Task: estimate the r2SCAN+rVV10 result for tetragonal (P42/nmc) Hf0.5Zr0.5O2 with Mn on 9.38% of the cation sites and compensating vacancies on 4.69% of the O sites (stress-free, one quasi-random Zr15Hf14Mn3O61 cell) (remark: the tetragonal cell is distorted, and is tetragonal only on average; an electronic state is unsure).
Answer: unit-cell volume per cation site 33.14 Å^3 and total magnetic moment of the cell (spin only, ferromagnetic initialization) 15 μB

Q: What does r2SCAN+rVV10 give for wurtzite AlN with Sc on 25% of the cation sites ((0001) film at +2% biaxial strain, one quasi-random Al36Sc12N48 cell)?
A: The unit-cell volume per cation site is 22.82 Å^3, the axial ratio c/a is 1.487, the average internal parameter u is 0.4015 and the mean biaxial stress (tension positive) is 6.3 GPa.

Q: What does r2SCAN+rVV10 give for wurtzite Al0.83Sc0.17N alloyed with La at 16.7% of the cation sites (unstressed, disorder represented by a single Al32Sc8La8N48 quasirandom cell)?
A: The unit-cell volume per cation site is 24.92 Å^3, the axial ratio c/a is 1.562 and the average internal parameter u is 0.3898.

Q: What does r2SCAN+rVV10 give for polar orthorhombic (Pca21) Hf0.5Zr0.5O2 with La on 6.25% of the cation sites and compensating vacancies on 1.56% of the O sites ((111) film at 0% biaxial strain, one quasi-random Hf15Zr15La2O63 cell)?
A: The unit-cell volume per cation site is 34.19 Å^3, the average polar anion displacement relative to the fluorite structure is 0.277 Å and the mean biaxial stress (tension positive) is 0.2 GPa.

Q: What does r2SCAN+rVV10 give for wurtzite GaN alloyed with In at 33.3% of the cation sites ((0001) film, equibiaxial strain -3%, one SQS realization, cell contents Ga32In16N48)?
A: The unit-cell volume per cation site is 24.10 Å^3, the axial ratio c/a is 1.704, the average internal parameter u is 0.3682 and the mean biaxial stress (tension positive) is -12.2 GPa.

Task: estimate the r2SCAN+rVV10 result for polar orthorhombic (Pca21) Hf0.5Zr0.5O2 with Er on 6.25% of the cation sites and compensating vacancies on 1.56% of the O sites (stress-free, single Hf15Zr15Er2O63 special quasirandom structure, lowest-barrier path found without constraints for polarization reversal in 32 formula units) (remark: 4f levels left out).
Answer: cell volume per cation at the saddle point 33.78 Å^3 and computed bandgap (at the transition state) 4.2 eV

Task: estimate the r2SCAN+rVV10 result for polar o-HfO2 with 6.25% of the cations replaced by Si ((111) film, equibiaxial strain +1%, one SQS realization, cell contents Hf30Si2O64).
Answer: unit-cell volume per cation site 33.29 Å^3, average polar anion displacement relative to the fluorite structure 0.206 Å and mean biaxial stress (tension positive) 2.4 GPa

Q: What does r2SCAN+rVV10 give for polar orthorhombic (Pca21) HfO2 with Mg on 3.12% of the cation sites and compensating vacancies on 1.56% of the O sites ((001) film, equibiaxial strain +1%, one SQS realization, cell contents Hf31MgO63)?
A: The unit-cell volume per cation site is 33.57 Å^3, the average polar anion displacement relative to the fluorite structure is 0.264 Å and the mean biaxial stress (tension positive) is 4.5 GPa.

Q: What does r2SCAN+rVV10 give for antipolar o-HfO2 (Pbca) containing 6.25% Al and 6.25% Y on a cation basis plus compensating V_O on 3.12% of the O sublattice (unstressed, disorder represented by a single Hf28Al2Y2O62 quasirandom cell)?
A: The unit-cell volume per cation site is 32.90 Å^3.

Q: What does r2SCAN+rVV10 give for polar orthorhombic (Pca21) Hf0.5Zr0.5O2 with Er on 6.25% of the cation sites and compensating vacancies on 1.56% of the O sites ((111) film, equibiaxial strain -2%, one SQS realization, cell contents Hf15Zr15Er2O63)?
A: The unit-cell volume per cation site is 33.11 Å^3, the average polar anion displacement relative to the fluorite structure is 0.280 Å and the mean biaxial stress (tension positive) is -7.9 GPa.

Task: estimate the r2SCAN+rVV10 result for wurtzite AlN alloyed with In at 16.7% of the cation sites ((0001) film, equibiaxial strain +3%, one SQS realization, cell contents Al40In8N48).
Answer: unit-cell volume per cation site 23.13 Å^3, axial ratio c/a 1.532, average internal parameter u 0.3894 and mean biaxial stress (tension positive) 11.6 GPa

Task: estimate the r2SCAN+rVV10 result for polar o-HfO2 with 6.25% of the cations replaced by Ti (coherent with the (001) plane of the polar phase at -2% biaxial strain, in its own most stable orientation, one SQS supercell (Hf30Ti2O64)).
Answer: unit-cell volume per cation site 32.83 Å^3 and mean biaxial stress (tension positive) -0.3 GPa

Task: estimate the r2SCAN+rVV10 result for wurtzite AlN in which Ti replaces 4.17% of the cations and C replaces 4.17% of the anions (stress-free, single Al46Ti2C2N46 special quasirandom structure, collective polarization reversal through the hexagonal-BN-like intermediate).
Answer: cell volume per cation at the saddle point 19.85 Å^3, c/a (TS) 1.307 and computed bandgap (at the transition state) 2.4 eV

Q: What does r2SCAN+rVV10 give for wz-AlN:Sr,Ti with 4.17% Sr and 4.17% Ti as percentages of all cation sites (unstressed, disorder represented by a single Al44Sr2Ti2N48 quasirandom cell)?
A: The unit-cell volume per cation site is 21.53 Å^3, the axial ratio c/a is 1.593 and the average internal parameter u is 0.3832.

Task: estimate the r2SCAN+rVV10 result for AlN:Zn,Si (8.33 and 8.33 cat%, respectively), layered hexagonal structure with the layers fixed flat (-3% biaxial strain relative to the wurtzite phase's (0001) plane, one Al40Zn4Si4N48 SQS cell).
Answer: unit-cell volume per cation site 18.92 Å^3, axial ratio c/a 1.606 and mean biaxial stress (tension positive) -48.1 GPa

Task: estimate the r2SCAN+rVV10 result for tetragonal (P42/nmc) Hf0.5Zr0.5O2 with Mg on 6.25% of the cation sites and compensating vacancies on 3.12% of the O sites (clamped to the polar phase's (111) plane at 0% biaxial strain, in its own lowest orientation, one quasi-random Hf15Zr15Mg2O62 cell) (remark: the tetragonal cell is distorted, and is tetragonal only on average).
Answer: unit-cell volume per cation site 33.04 Å^3 and mean biaxial stress (tension positive) -0.3 GPa

Q: What does r2SCAN+rVV10 give for polar orthorhombic (Pca21) ZrO2 with Ba on 3.12% of the cation sites and compensating vacancies on 1.56% of the O sites ((001) layer, -1% biaxial strain, one quasi-random Zr31BaO63 structure, lowest polarization-inversion path found with no constraint on the path, 32 formula units)?
A: The cell volume per cation at the saddle point is 33.79 Å^3 and the computed bandgap (at the transition state) is 4.2 eV.

Q: What does r2SCAN+rVV10 give for polar o-Hf0.5Zr0.5O2 with 6.25% of the cations replaced by Ti ((001) film, equibiaxial strain 0%, one SQS realization, cell contents Hf15Zr15Ti2O64)?
A: The unit-cell volume per cation site is 33.21 Å^3, the average polar anion displacement relative to the fluorite structure is 0.283 Å and the mean biaxial stress (tension positive) is 0.0 GPa.

Q: What does r2SCAN+rVV10 give for polar orthorhombic (Pca21) HfO2 with Ca on 3.12% of the cation sites and compensating vacancies on 1.56% of the O sites ((001) film, equibiaxial strain +1%, one SQS realization, cell contents Hf31CaO63)?
A: The unit-cell volume per cation site is 33.74 Å^3, the average polar anion displacement relative to the fluorite structure is 0.268 Å and the mean biaxial stress (tension positive) is 4.5 GPa.

Task: estimate the r2SCAN+rVV10 result for B-doped layered hexagonal Ga0.75Sc0.25N (12.5% of cation sites, layers held flat) (unstressed, disorder represented by a single Ga30Sc12B6N48 quasirandom cell).
Answer: unit-cell volume per cation site 22.50 Å^3 and axial ratio c/a 1.446

Task: estimate the r2SCAN+rVV10 result for polar o-Hf0.5Zr0.5O2 with 6.25% of the cations replaced by Ge (ε = +2% (biaxial), (111) film, Hf15Zr15Ge2O64 SQS supercell, uniform P reversal, spacer and polar layers trading places) (remark: another path to the same state is lower).
Answer: cell volume per cation at the saddle point 35.32 Å^3 and computed bandgap (at the transition state) 4.7 eV

Q: What does r2SCAN+rVV10 give for polar orthorhombic (Pca21) HfO2 with La on 6.25% of the cation sites and Mo on 3.12% of the cation sites (stress-free, one quasi-random Hf29La2MoO64 cell, uniform polarization reversal through the tetragonal structure)?
A: The cell volume per cation at the saddle point is 33.95 Å^3 and the computed bandgap (at the transition state) is 2.4 eV.

Task: estimate the r2SCAN+rVV10 result for Ca/Si co-doped rocksalt AlN with 4.17% Ca and 4.17% Si on the cation sites (unstressed, disorder represented by a single Al44Ca2Si2N48 quasirandom cell).
Answer: unit-cell volume per cation site 16.83 Å^3

Q: What does r2SCAN+rVV10 give for m-phase Hf0.5Zr0.5O2 (P21/c) with a silicon content of 6.25% of all cations (coherent with the (001) plane of the polar phase at 0% biaxial strain, in its own most stable orientation, one SQS supercell (Hf15Zr15Si2O64)) (remark: the monoclinic phase is strongly distorted)?
A: The unit-cell volume per cation site is 33.91 Å^3 and the mean biaxial stress (tension positive) is -5.2 GPa.

Task: estimate the r2SCAN+rVV10 result for wurtzite Al0.75Sc0.25N alloyed with Y at 8.33% of the cation sites ((0001) film, equibiaxial strain -2%, one SQS realization, cell contents Al32Sc12Y4N48).
Answer: unit-cell volume per cation site 23.06 Å^3, axial ratio c/a 1.598, average internal parameter u 0.3854 and mean biaxial stress (tension positive) -6.4 GPa

Q: What does r2SCAN+rVV10 give for GaN:Zn,Hf (25 and 25 cat%, respectively), layered hexagonal structure with the layers fixed flat (unstressed, disorder represented by a single Ga24Zn12Hf12N48 quasirandom cell)?
A: The unit-cell volume per cation site is 23.85 Å^3 and the axial ratio c/a is 1.348.

Q: What does r2SCAN+rVV10 give for wurtzite AlN alloyed with Lu at 16.7% of the cation sites (stress-free, single Al40Lu8N48 special quasirandom structure, lowest-barrier path found without constraints for polarization reversal in 48 formula units)?
A: The cell volume per cation at the saddle point is 22.80 Å^3, the c/a (TS) is 1.569 and the computed bandgap (at the transition state) is 3.6 eV.

Q: What does r2SCAN+rVV10 give for polar orthorhombic (Pca21) Hf0.5Zr0.5O2 with Y on 6.25% of the cation sites and F on 3.12% of the anion sites (stress-free, one quasi-random Hf15Zr15Y2O62F2 cell)?
A: The unit-cell volume per cation site is 33.89 Å^3 and the average polar anion displacement relative to the fluorite structure is 0.284 Å.

Task: estimate the r2SCAN+rVV10 result for Hf0.5Zr0.5O2 + 6.25 at.% Ga (cation basis), orthorhombic Pbca, antipolar, with 1.56% of O sites empty to balance the dopant charge (coherent with the (111) plane of the polar phase at +2% biaxial strain, in its own most stable orientation, one SQS supercell (Hf15Zr15Ga2O63)).
Answer: unit-cell volume per cation site 33.85 Å^3 and mean biaxial stress (tension positive) 6.9 GPa

Task: estimate the r2SCAN+rVV10 result for polar o-HfO2 with 9.38% of the cations replaced by Ce (fully relaxed, one Hf29Ce3O64 SQS, uniform shift-across (SA) switching path through Pbcm, O passing through the cation planes).
Answer: cell volume per cation at the saddle point 33.09 Å^3 and computed bandgap (at the transition state) 2.3 eV

Q: What does r2SCAN+rVV10 give for polar orthorhombic (Pca21) Hf0.5Zr0.5O2 with Nd on 12.5% of the cation sites and compensating vacancies on 3.12% of the O sites (unstressed, disorder represented by a single Hf14Zr14Nd4O62 quasirandom cell)?
A: The unit-cell volume per cation site is 34.73 Å^3 and the average polar anion displacement relative to the fluorite structure is 0.242 Å.

Task: estimate the r2SCAN+rVV10 result for Sc/Cl co-substituted polar orthorhombic ZrO2, Sc at 3.12% of the cation sublattice and Cl at 1.56% of the anion sublattice (unstressed, disorder represented by a single Zr31ScO63Cl quasirandom cell).
Answer: unit-cell volume per cation site 34.13 Å^3 and average polar anion displacement relative to the fluorite structure 0.297 Å